DFT results

gas-phase dissociative electron attachment e⁻ + AsCl2(OtBu) → AsCl(OtBu) + Cl⁻ | PBE0-D3(BJ)//ωB97X-D3(BJ) (remark: not checked against measurements) | thermochemical threshold energy at 0 K -0.21 eV
reaction RuFCl(g) + e⁻ → RuF⁺(g) + Cl(g) + 2e⁻ | r²SCAN-D4//ωB97X-D3(BJ) (remark: not checked against measurements) | thermochemical threshold energy at 0 K 12.66 eV
the gas-phase dissociative ionization e⁻ + PtI3 → PtI2⁺ + I + 2 e⁻ | ωB97M-V//ωB97X-D3(BJ) (remark: not checked against measurements; includes a large, rough spin-orbit shift) | thermochemical threshold energy at 0 K 10.44 eV
gas-phase ion-pair formation e⁻ + MoPhCl5 → MoCl5⁻ + Ph⁺ + e⁻ | ωB97M-V//ωB97X-D3(BJ) (remark: not checked against measurements; far from the other functionals) | thermochemical threshold energy at 0 K 4.31 eV
the gas-phase ion-pair formation e⁻ + CoOI2 → CoOI⁺ (rearranged) + I⁻ + e⁻ | CCSD(T)//ωB97X-D3(BJ) (remark: not checked against measurements; a ground state's spin is unsure) | thermochemical threshold energy at 0 K 7.19 eV
dissociative ionization of gaseous GaHBr into GaBr + H⁺ + 2 e⁻ by electron impact | ωB97M-V//ωB97X-D3(BJ) (remark: not checked against measurements) | thermochemical threshold energy at 0 K 14.40 eV
electron-impact fragmentation of PbCl₃ gas into the cation PbCl₂⁺ and the atomic anion Cl⁻ | r²SCAN-D4//ωB97X-D3(BJ) (remark: not checked against measurements) | thermochemical threshold energy at 0 K 7.54 eV
the gas-phase dissociative ionization e⁻ + InHF2 → InHF + F⁺ + 2 e⁻ | ωB97M-V//ωB97X-D3(BJ) (remark: not checked against measurements) | thermochemical threshold energy at 0 K 22.21 eV
the gas-phase dissociative ionization e⁻ + toluene → C7H7⁺ (SMILES Cc1[c]cccc1) + H + 2 e⁻ | B2GP-PLYP-D3(BJ)//ωB97X-D3(BJ) (remark: this method's mean absolute error is over its lab check's limit) | thermochemical threshold energy at 0 K 12.66 eV
the gas-phase dissociative ionization e⁻ + InMe(NiPr2) → InMe⁺ + NiPr2 + 2 e⁻ | ωB97M-V//ωB97X-D3(BJ) (remark: not checked against measurements) | thermochemical threshold energy at 0 K 8.44 eV
the gas-phase ion-pair formation e⁻ + ReO(OH) → Re(OH)⁺ + O⁻ + e⁻ | CCSD(T)//ωB97X-D3(BJ) (remark: not checked against measurements; some of this molecule's thresholds have a large triples correction) | thermochemical threshold energy at 0 K 13.07 eV
gas-phase dissociative ionization e⁻ + GaH(NEtMe) → GaH⁺ + NEtMe + 2 e⁻ | ωB97M-V//ωB97X-D3(BJ) (remark: not checked against measurements) | thermochemical threshold energy at 0 K 9.96 eV
the gas-phase dissociative ionization e⁻ + SiMe3(StBu) → SiMe2(StBu)⁺ + CH3 + 2 e⁻ | B2GP-PLYP-D3(BJ)//ωB97X-D3(BJ) (remark: not checked against measurements) | thermochemical threshold energy at 0 K 9.51 eV
gas-phase dissociative electron attachment e⁻ + MgCl(NEt2) → Mg(NEt2) + Cl⁻ | B2GP-PLYP-D3(BJ)//ωB97X-D3(BJ) (remark: not checked against measurements) | thermochemical threshold energy at 0 K 1.36 eV
dissociative ionization of gaseous SnF(NH₂) into Sn(NH₂) + F⁺ + 2 e⁻ by electron impact | B2GP-PLYP-D3(BJ)//ωB97X-D3(BJ) (remark: not checked against measurements) | thermochemical threshold energy at 0 K 22.58 eV
the gas-phase dissociative electron attachment e⁻ + AgCl(CNMe) → AgCl + CNMe⁻ (as loosely held pieces), CNMe: methyl isocyanide | r²SCAN-D4//ωB97X-D3(BJ) (remark: not checked against measurements) | thermochemical threshold energy at 0 K 1.96 eV
electron-induced heterolysis AlCl₂(NH₂) → AlCl₂⁺ + NH₂⁻ in the gas phase | B2GP-PLYP-D3(BJ)//ωB97X-D3(BJ) (remark: not checked against measurements) | thermochemical threshold energy at 0 K 11.70 eV
the gas-phase ion-pair formation e⁻ + Si(vinyl)Cl → Si(vinyl)⁺ + Cl⁻ + e⁻ | B2GP-PLYP-D3(BJ)//ωB97X-D3(BJ) (remark: not checked against measurements) | thermochemical threshold energy at 0 K 7.73 eV
gas-phase electron-impact dissociative ionization e + CH₂FCH=CH₂ → CHFCHCH₂⁺ + H + 2e, parent molecule: 3-fluoropropene | PBE0-D3(BJ)//ωB97X-D3(BJ) | thermochemical threshold energy at 0 K 11.27 eV
reaction MgFCl(g) + e⁻ → MgCl(g) + F⁻(g) | CCSD(T)//ωB97X-D3(BJ) (remark: not checked against measurements) | thermochemical threshold energy at 0 K 2.70 eV
dissociative ionization of gaseous IrCl(CO) into Ir(CO) + Cl⁺ + 2 e⁻ by electron impact | PBE0-D3(BJ)//ωB97X-D3(BJ) (remark: not checked against measurements) | thermochemical threshold energy at 0 K 16.48 eV
gas-phase dissociative electron attachment e⁻ + SnMe3(SiMe3) → SnMe3⁻ + SiMe3 | PBE0-D3(BJ)//ωB97X-D3(BJ) (remark: not checked against measurements) | thermochemical threshold energy at 0 K 1.39 eV
the gas-phase dissociative electron attachment e⁻ + AlCl2(NC4H8) → AlCl2⁻ + NC4H8, ligand: pyrrolidino | B2GP-PLYP-D3(BJ)//ωB97X-D3(BJ) (remark: not checked against measurements) | thermochemical threshold energy at 0 K 1.74 eV
the gas-phase ion-pair formation e⁻ + Rh(C5Me5)(CO)2 → Rh(CO)2⁻ + C5Me5⁺ + e⁻ | B2GP-PLYP-D3(BJ)//ωB97X-D3(BJ) (remark: not checked against measurements) | thermochemical threshold energy at 0 K 8.37 eV
reaction TaCl(OH)(g) + e⁻ → Ta(OH)⁺(g) + Cl(g) + 2e⁻ | r²SCAN-D4//ωB97X-D3(BJ) (remark: not checked against measurements; a ground state's spin is unsure) | thermochemical threshold energy at 0 K 12.10 eV
gas-phase dissociative electron attachment e⁻ + MoCpCl(CO) → MoCp(CO) + Cl⁻ | r²SCAN-D4//ωB97X-D3(BJ) (remark: not checked against measurements; a ground state's spin is unsure) | thermochemical threshold energy at 0 K 1.07 eV
the gas-phase dissociative electron attachment e⁻ + SnCl3(OSiMe3) → SnCl2(OSiMe3)⁻ + Cl | r²SCAN-D4//ωB97X-D3(BJ) (remark: not checked against measurements) | thermochemical threshold energy at 0 K -0.27 eV
the gas-phase dissociative electron attachment e⁻ + HBr → Br + H⁻ | ωB97M-V//ωB97X-D3(BJ) (remark: not checked against measurements) | thermochemical threshold energy at 0 K 2.86 eV
gas-phase dissociative ionization e⁻ + SiMe3Cl → SiMe3⁺ + Cl + 2 e⁻ | PBE0-D3(BJ)//ωB97X-D3(BJ) (remark: not checked against measurements) | thermochemical threshold energy at 0 K 11.18 eV
neutral loss of NH₂ on electron ionization of gaseous SiF₂(NH₂)₂ (products: SiF₂(NH₂)⁺ + NH₂ + 2 e⁻) | PBE0-D3(BJ)//ωB97X-D3(BJ) (remark: not checked against measurements) | thermochemical threshold energy at 0 K 12.49 eV
the gas-phase dissociative electron attachment e⁻ + tBuNH2 → tBu + NH2⁻, parent molecule: tert-butylamine | B2GP-PLYP-D3(BJ)//ωB97X-D3(BJ) (remark: not checked against measurements) | thermochemical threshold energy at 0 K 2.85 eV
dissociative ionization of gaseous S(O)H into SH + O⁺ + 2 e⁻ by electron impact | B2GP-PLYP-D3(BJ)//ωB97X-D3(BJ) (remark: not checked against measurements) | thermochemical threshold energy at 0 K 17.73 eV